Calculated properties

La₂Mg₃Ag₂ [C2/m, #12] / r2SCAN meta-GGA / volume-specific absorption cross-section σ_abs/V of a small sphere in H₂O (400–700 nm): 25 μm²/μm³ / volume-specific absorption cross-section σ_abs/V of a small sphere in H₂O (700–1350 nm): 4.7 μm²/μm³
SrMgZn₂Ge₂ [P-3m1, #164] / r2SCAN meta-GGA / volume-specific absorption cross-section σ_abs/V of a small sphere in H₂O (400–700 nm): 8.7 μm²/μm³ / volume-specific absorption cross-section σ_abs/V of a small sphere in H₂O (700–1350 nm): 2.5 μm²/μm³
TiNbMoCo [F-43m, #216] / r2SCAN meta-GGA / volume-specific absorption cross-section σ_abs/V of a small sphere in H₂O (400–700 nm): 7.8 μm²/μm³ / volume-specific absorption cross-section σ_abs/V of a small sphere in H₂O (700–1350 nm): 3.0 μm²/μm³
YCo₂Al₅ [Immm, #71] / r2SCAN meta-GGA / volume-specific absorption cross-section σ_abs/V of a small sphere in H₂O (400–700 nm): 14 μm²/μm³ / volume-specific absorption cross-section σ_abs/V of a small sphere in H₂O (700–1350 nm): 6.6 μm²/μm³
La2PtZn5 [Cmcm] / r2SCAN meta-GGA / volume-specific absorption cross-section σ_abs/V of a small sphere in H₂O (400–700 nm): 21 μm²/μm³ / volume-specific absorption cross-section σ_abs/V of a small sphere in H₂O (700–1350 nm): 3.7 μm²/μm³
strontium monosilicide (SrSi) [Cmcm, #63] / r2SCAN meta-GGA / volume-specific absorption cross-section σ_abs/V of a small sphere in H₂O (400–700 nm): 9.8 μm²/μm³ / volume-specific absorption cross-section σ_abs/V of a small sphere in H₂O (700–1350 nm): 6.9 μm²/μm³
Sr₂PdIn₂Sn₄ [I4/mmm, #139] / r2SCAN meta-GGA / volume-specific absorption cross-section σ_abs/V of a small sphere in H₂O (400–700 nm): 15 μm²/μm³ / volume-specific absorption cross-section σ_abs/V of a small sphere in H₂O (700–1350 nm): 4.5 μm²/μm³
Ba4Zn3Bi8 [P-4m2] / r²SCAN+rVV10 / volume-specific absorption cross-section σ_abs/V of a small sphere in H₂O (400–700 nm): 15 μm²/μm³ / volume-specific absorption cross-section σ_abs/V of a small sphere in H₂O (700–1350 nm): 10 μm²/μm³
Sr₃Rh₄Zn₄ [I-43m, #217] / r2SCAN meta-GGA / volume-specific absorption cross-section σ_abs/V of a small sphere in H₂O (400–700 nm): 22 μm²/μm³ / volume-specific absorption cross-section σ_abs/V of a small sphere in H₂O (700–1350 nm): 3.4 μm²/μm³
Sr₂PtAg₃ [Cm, #8] / r2SCAN meta-GGA / volume-specific absorption cross-section σ_abs/V of a small sphere in H₂O (400–700 nm): 24 μm²/μm³ / volume-specific absorption cross-section σ_abs/V of a small sphere in H₂O (700–1350 nm): 8.2 μm²/μm³
V3Zn2C [P4132] / r2SCAN meta-GGA / volume-specific absorption cross-section σ_abs/V of a small sphere in H₂O (400–700 nm): 14 μm²/μm³ / volume-specific absorption cross-section σ_abs/V of a small sphere in H₂O (700–1350 nm): 4.1 μm²/μm³
La₂Rh₇ [R-3m, #166] / r2SCAN meta-GGA / volume-specific absorption cross-section σ_abs/V of a small sphere in H₂O (400–700 nm): 13 μm²/μm³ / volume-specific absorption cross-section σ_abs/V of a small sphere in H₂O (700–1350 nm): 3.5 μm²/μm³
CaRh₂Ga₂B [P4/mmm, #123] / r2SCAN meta-GGA / volume-specific absorption cross-section σ_abs/V of a small sphere in H₂O (400–700 nm): 18 μm²/μm³ / volume-specific absorption cross-section σ_abs/V of a small sphere in H₂O (700–1350 nm): 6.5 μm²/μm³
Y4Au3Al [Pmm2] / r2SCAN meta-GGA / volume-specific absorption cross-section σ_abs/V of a small sphere in H₂O (400–700 nm): 31 μm²/μm³ / volume-specific absorption cross-section σ_abs/V of a small sphere in H₂O (700–1350 nm): 5.6 μm²/μm³
ScHf₃Pd₄ [Pm, #6] / r2SCAN meta-GGA / volume-specific absorption cross-section σ_abs/V of a small sphere in H₂O (400–700 nm): 19 μm²/μm³ / volume-specific absorption cross-section σ_abs/V of a small sphere in H₂O (700–1350 nm): 6.2 μm²/μm³
SmIr2Si2 [P4/nmm] / r2SCAN meta-GGA / volume-specific absorption cross-section σ_abs/V of a small sphere in H₂O (400–700 nm): 17 μm²/μm³ / volume-specific absorption cross-section σ_abs/V of a small sphere in H₂O (700–1350 nm): 6.4 μm²/μm³
Ca₃Mg₂Zn₇ [R-3m, #166] / r2SCAN meta-GGA / volume-specific absorption cross-section σ_abs/V of a small sphere in H₂O (400–700 nm): 22 μm²/μm³ / volume-specific absorption cross-section σ_abs/V of a small sphere in H₂O (700–1350 nm): 3.2 μm²/μm³
EuRh₃B₂ [P6/mmm, #191] / r2SCAN meta-GGA / volume-specific absorption cross-section σ_abs/V of a small sphere in H₂O (400–700 nm): 16 μm²/μm³ / volume-specific absorption cross-section σ_abs/V of a small sphere in H₂O (700–1350 nm): 5.8 μm²/μm³
Ba₂Pd₃Sn₄Ge [P-4m2, #115] / r2SCAN meta-GGA / volume-specific absorption cross-section σ_abs/V of a small sphere in H₂O (400–700 nm): 24 μm²/μm³ / volume-specific absorption cross-section σ_abs/V of a small sphere in H₂O (700–1350 nm): 5.3 μm²/μm³
PdPt₂B [Cmcm, #63] / r2SCAN meta-GGA / volume-specific absorption cross-section σ_abs/V of a small sphere in H₂O (400–700 nm): 16 μm²/μm³ / volume-specific absorption cross-section σ_abs/V of a small sphere in H₂O (700–1350 nm): 4.4 μm²/μm³
CaCu₃Ga₂ [P6/mmm, #191] / r2SCAN meta-GGA / volume-specific absorption cross-section σ_abs/V of a small sphere in H₂O (400–700 nm): 21 μm²/μm³ / volume-specific absorption cross-section σ_abs/V of a small sphere in H₂O (700–1350 nm): 4.7 μm²/μm³
Nb2CuIn [P4/mmm] / r2SCAN meta-GGA / volume-specific absorption cross-section σ_abs/V of a small sphere in H₂O (400–700 nm): 13 μm²/μm³ / volume-specific absorption cross-section σ_abs/V of a small sphere in H₂O (700–1350 nm): 5.6 μm²/μm³
Pd₈Cu₂Al [C2/m, #12] / r2SCAN meta-GGA / volume-specific absorption cross-section σ_abs/V of a small sphere in H₂O (400–700 nm): 17 μm²/μm³ / volume-specific absorption cross-section σ_abs/V of a small sphere in H₂O (700–1350 nm): 3.9 μm²/μm³
La₂Pd₆Si [R-3m, #166] / r2SCAN meta-GGA / volume-specific absorption cross-section σ_abs/V of a small sphere in H₂O (400–700 nm): 15 μm²/μm³ / volume-specific absorption cross-section σ_abs/V of a small sphere in H₂O (700–1350 nm): 7.0 μm²/μm³